Calculated properties

compound & space group & case & method & remark & result & expt. \\
\hline
LuMn$_{2}$Si$_{2}$ & I4/mmm & - & MACE-MPA-0 (machine-learned potential) & without LO-TO splitting & highest phonon wavenumber at q = 0 (without LO–TO splitting) 367 cm-1 & - \\
wurtz-stannite Cu$_{2}$CdSiSe$_{4}$ & - & +2% uniaxial strain along [100], other dimensions held & PBEsol & - & softest optical mode frequency at q = 0 (negative if unstable) 39.56 cm-1 & - \\
Cd$_{5}$S$_{3}$Se$_{2}$ & I$\bar{4}$m2 & - & DD-RSH-CAM & - & computed direct gap E$_{g}$,dir 2.168 eV & - \\
Cs$_{5}$K$_{3}$S$_{2}$Se$_{2}$ & Cm & +2.4% uniaxial strain along [100] & PBEsol & without LO-TO splitting & highest phonon wavenumber at q = 0 (without LO–TO splitting) 173 cm-1 & - \\
GaAl$_{2}$PN$_{2}$ & P3m1 & - & PBEsol & - & bulk modulus K 129 GPa & - \\
TiCoGe & P$\bar{6}$2m & - & r²SCAN & doubtful: the cells may be in different spin or electronic states, so their differences needn't come from the stated change & N(E) within ~0.2 eV of E$_{F}$ 0.593 states/eV per atom; spin polarisation near the Fermi level 11.25 %; maximum site-projected spin moment 0.671 Bohr magnetons & - \\
GaAl$_{2}$BP$_{4}$ & Pmm2 & - & GFN1-xTB (tight binding) & - & V/N 19.1 Å³/atom & - \\
Be8SeO7 & P3m1 & - & r²SCAN & - & directionally averaged hole effective mass (harmonic mean) 0.777 m_e; maximum zone-centre phonon frequency ω$_{max}$ of the modelled cell 925.3 cm-1; ΔH$_{mix}$ relative to BeO (P63mc) and BeSe (P63mc) 260.7 meV atom⁻¹ & - \\
LaIrGeN & P4/nmm & - & PBEsol & - & V/N 17.1 Å³/atom & - \\
CsNaPtH$_{2}$ & R3m & - & RS-DDH & - & computed bandgap 3.50 eV & - \\
SiGe4C & Cm & - & revTPSS & doubtful: it includes the strain energy of another functional's geometry & E$_{f}$ 0.29 eV per atom & - \\
CaZr$_{2}$TeO$_{8}$ & Cmmm & +3% biaxial strain in the (001) plane, other dimensions held & SevenNet-l3i5+D3(BJ) (machine-learned potential) & - & softest optical mode frequency at q = 0 (negative if unstable) 84.80 cm-1 & - \\
LaCoPoO$_{6}$ & P312 & +4.5% biaxial strain in the (0001) plane, other dimensions held & r²SCAN & doubtful & average high-frequency dielectric constant 6.537; polarization-averaged long-wavelength refractive index 2.557 & - \\
Sr$_{2}$AgAl & C2 & - & HSE06 & - & computed bandgap 0.00 eV & - \\
Mn3Co4Ru2Bi3 & Imm2 & - & MACE-MPA-0 (machine-learned potential) & - & V/N 15.2 Å³/atom & - \\
Ag$_{3}$Sn & P6$_{3}$/mmc & - & r²SCAN & - & 300 K lattice-scattering resistivity in the basal plane 11.39 μΩ·cm; c-axis ρ$_{e}$-ph at 300 K 9.409 μΩ·cm; EPC constant λ 0.349; mean free path of electrons at 300 K 12.81 nm & Ag3Sn (Cu3Ti type (oP8), Pmmn): resistivity 12.5 μΩ cm \\
MgTaRuIr & F$\bar{4}$3m & - & r²SCAN & - & bulk modulus K 234 GPa & - \\
SrIrZn$_{2}$ & Cm & - & BEEF-vdW & - & N(E) within ~0.4 eV of E$_{F}$ 0.487 states/eV per atom & - \\
Mg5ZnTeS2Se3 & P1 & - & GLLB-SC & - & directionally averaged hole effective mass (harmonic mean) 0.752 m_e & - \\
B20 PtAl & P2$_{1}$3 & +3.6% uniaxial strain along [111], other dimensions held & HSE06 & - & N(E) within ~0.2 eV of E$_{F}$ 0.165 states/eV per atom; strain energy 16.92 meV atom⁻¹; axial stress under uniaxial loading (tensile positive) 10.01 GPa & - \\
AgLaRu$_{2}$Ge$_{2}$ & P4mm & - & PBEsol & - & bulk modulus K 111 GPa & - \\
BaCuBiSe$_{3}$ & P2$_{1}$/m & - & PBEsol & - & E$_{f}$ -0.90 eV per atom & - \\
LaSr2Ca3 & P4/mmm & - & PBEsol & - & elastic constant C$_{33}$ 18.92 GPa; elastic constant C$_{44}$ 15.72 GPa; Poisson's ratio (Voigt–Reuss–Hill average) 0.321; v$_{L}$ (polycrystal) 3.084 km s⁻¹; S-wave velocity of the polycrystalline material 1.584 km s⁻¹; elastic-constant Debye temperature T$_{D}$ 151.0 K & - \\
ZrTiSi & Ima2 & - & PET-MAD-S 1.6 (machine-learned potential) & - & E$_{f}$ -0.74 eV per atom & - \\
BaSrAgBi & F$\bar{4}$3m & +4.5% biaxial strain in the (111) plane, other dimensions held & SCAN & - & computed bandgap 0.20 eV & - \\
Sn$_{5}$Ge$_{4}$C$_{3}$ & P3m1 & - & r²SCAN & - & E$_{f}$ 0.57 eV per atom & - \\
BAlAs$_{2}$ & Pmm2 & +3% biaxial strain in the (001) plane & r²SCAN & - & strain energy 17.29 meV atom⁻¹; mean in-plane stress σ$_{∥}$ (positive = tensile) 4.925 GPa & - \\
Ga3AlBP5 & R3m & - & HISS & - & computed direct gap E$_{g}$,dir 1.979 eV & - \\
TiNbMn$_{2}$ & P4/mmm & - & r²SCAN & - & N(E) within ~0.2 eV of E$_{F}$ 0.554 states/eV per atom; average Fermi velocity 4.649 10⁵ m/s; spin polarisation near the Fermi level -52.73 %; maximum site-projected spin moment 0.829 Bohr magnetons & - \\
CaV$_{2}$O$_{6}$ (calcium metavanadate) & C2/m & -4.5% biaxial strain in the (001) plane, other dimensions held & r²SCAN+D3(BJ)-ATM & - & average high-frequency dielectric constant 3.991; polarization-averaged long-wavelength refractive index 1.998 & - \\
InAlP2 & I-42d & +3% biaxial strain in the (001) plane, other dimensions held & HSE06 & without LO-TO splitting & highest phonon wavenumber at q = 0 (without LO–TO splitting) 404 cm-1 & - \\
TaNbW$_{2}$Mo$_{8}$ & P$\bar{1}$ & -1.2% biaxial strain in the (100) plane & HSE06 & - & V/N 15.6 Å³/atom & - \\